Calculated properties

Formula  Symmetry  System  Functional  Remark  Result
tetragonal VNiGa  I4mm, no. 107  neutral vanadium on the Ni site, 27-atom supercell  GGA-PBEsol  -  density of states within about 0.4 eV of the Fermi energy 0.845 states/eV per atom; spin polarisation of the electronic states near the Fermi level -2.18 %; total spin moment per cell 1.164 Bohr magnetons; maximum site-projected spin moment 0.596 Bohr magnetons
hexagonal Mg<sub>2</sub>Ga(0001) slab  P6<sub>3</sub>/mmc, no. 194  14.4-Å-thick slab  PBEsol+D3(BJ)  -  density of states within about 0.2 eV of the Fermi energy 0.396 states/eV per atom
orthorhombic Au<sub>2</sub>Cu  Pnma, no. 62  -  HSE  doubtful: it includes the strain energy of another functional's geometry  enthalpy of formation -0.1 eV per atom
Mg3TaIr4  P4/mmm  neutral Mg-on-Ta antisite, 32-atom cell, from the pure elements  PET-OMat-S (machine-learned potential)  -  E<sub>f</sub> 1.6 eV
Ba2CN2I2  C2/m  neutral C-on-I antisite, 28-atom cell  r²SCAN  doubtful  maximum site-projected spin moment 2.398 Bohr magnetons
YFe4Si2  P42/mnm  -  GGA-PBEsol  -  calculated band gap E<sub>g</sub> 0.0 eV
half-Heusler HfIrSb  F-43m  -  HSE  -  calculated widest band gap in the vicinity of the Fermi level 1.659 eV; calculated occupied-unoccupied gap 1.659 eV
orthorhombic CaY<sub>2</sub>Au<sub>2</sub>AgIn<sub>3</sub>  Imm2, no. 44  -  HSE  -  density of states within about 0.4 eV of the Fermi energy 0.364 states/eV per atom
monoclinic In<sub>5</sub>Sn<sub>6</sub>  C2/m, no. 12  -  HSE  doubtful: it includes the strain energy of another functional's geometry  enthalpy of formation 0.1 eV per atom
rhombohedral La<sub>5</sub>Y<sub>3</sub>Sb<sub>8</sub>  R-3m, no. 166  neutral Y<sub>La</sub> defect (site 1 of 3), 32-atom supercell  r²SCAN  -  average outward displacement of the defect's nearest neighbors -0.073 Å; largest displacement of a host atom 0.074 Å
orthorhombic Ti<sub>2</sub>Si<sub>3</sub>  Fmmm, no. 69  Sc<sub>Ti</sub> defect (11-fold site), 1 out of 12  GGA-PBEsol  -  substitutional energy -0.2 eV
CoSe2  Fd-3m  (001) surface, 11.9 Å film  GGA-PBEsol  -  γ<sub>surf</sub> 0.5 J/m²
WMoS3Se  P2/m  -  DFT-LDA  -  hole effective mass m<sub>h</sub>* harmonically averaged over directions 0.832 mₑ
tetragonal SrTa<sub>2</sub>Nb<sub>2</sub>O<sub>6</sub>  P4/mmm, no. 123  neutral V<sub>O</sub> defect (3-fold site), 33-atom cell, chemical potentials of the pure elements  r2SCAN+rVV10  -  E<sub>f</sub> 6.6 eV
Ti2Ni-type Hf<sub>2</sub>Rh  -  Sc<sub>Hf</sub> defect (6-fold site), 1 out of 16  r²SCAN  -  cell length a 12.30 Å; average distance from the dopant site to its 6 nearest neighbors 2.798 Å; relative change in volume per atom -0.156 %
In7N6As  P1  -  SG4  -  density of states within about 0.4 eV of the Fermi energy 0.064 states/eV per atom
tetragonal YScSn  P4/nmm, no. 129  neutral Sn<sub>Sc</sub> defect, 24-atom supercell  r²SCAN  -  average outward displacement of the defect's nearest neighbors 0.008 Å; largest displacement of a host atom 0.154 Å
tetragonal Nb<sub>2</sub>Co<sub>2</sub>SiGe  P-4m2, no. 115  -  HSEsol  doubtful: it includes the strain energy of another functional's geometry  formation energy referenced to the F-43m phases of NbCoGe and NbCoSi 0.603 meV atom⁻¹
tetragonal CuAgB<sub>2</sub>Se<sub>4</sub>  I-4, no. 82  -  DFT-LDA  doubtful  hole effective mass m<sub>h</sub>* harmonically averaged over directions 0.495 mₑ
orthorhombic V<sub>2</sub>Fe<sub>3</sub>Pt<sub>3</sub>  Pmmm, no. 47  -  PBEsol+DMFT  -  highest long-lived on-site d-electron moment in the paramagnetic (PM) phase 1.712 Bohr magnetons; largest instantaneous d-shell magnetic moment 2.357 Bohr magnetons
orthorhombic Co<sub>5</sub>Pt<sub>6</sub>Cu(010) slab  Cmmm, no. 65  5.7-Å-thick slab  r²SCAN  -  workfunction 5.1 eV
CaLaNi4Ge2  P-6m2  (11-20) surface, 10.2 Å film  HSEsol  -  density of states within about 0.2 eV of the Fermi energy 0.446 states/eV per atom
monoclinic Mg<sub>6</sub>S<sub>5</sub>Se(010) slab  C2/m, no. 12  5.5-Å-thick slab  HSE12s  doubtful: it includes the strain energy of another functional's geometry  γ<sub>surf</sub> 1.2 J/m²
tetragonal Mg<sub>4</sub>RhCu(100) slab  I422, no. 97  9.5-Å-thick slab  GGA-PBEsol  -  density of states within about 0.2 eV of the Fermi energy 0.413 states/eV per atom
monoclinic Ag<sub>5</sub>F<sub>3</sub>Br<sub>2</sub>  C2/m, no. 12  -  r²SCAN  -  electron band mass 0.29 mₑ
In5Ga2As7  R3m  -  HSE  -  calculated widest band gap in the vicinity of the Fermi level 0.395 eV; calculated occupied-unoccupied gap 0.395 eV
CsK2Au3C6  C2/m  -  WC  -  electron band mass 0.45 mₑ
cubic YbIr<sub>2</sub>  Fd-3m, no. 227  neutral Yb<sub>Ir</sub> defect, 24-atom supercell  HSE  -  density of states within about 0.4 eV of the Fermi energy 0.394 states/eV per atom
SnGeSi14  F-43m  neutral Sn-on-Si antisite (next to 3 Si and 1 Sn), 32-atom cell  HSE  -  calculated widest band gap in the vicinity of the Fermi level 0.505 eV; calculated occupied-unoccupied gap 0.505 eV
Ag2CdGeTe2S2  C2  -  r²SCAN  -  electron band mass 0.11 mₑ
tetragonal Nb<sub>5</sub>Pt<sub>4</sub>Cu  P4/mmm, no. 123  neutral V<sub>Cu</sub> defect, 40-atom supercell  MS-B86bl  doubtful  density of states within about 0.4 eV of the Fermi energy 0.760 states/eV per atom
YIn3N4  Pm-3m  neutral In vacancy, 32-atom cell  GGA-PBEsol  -  density of states within about 0.4 eV of the Fermi energy 0.563 states/eV per atom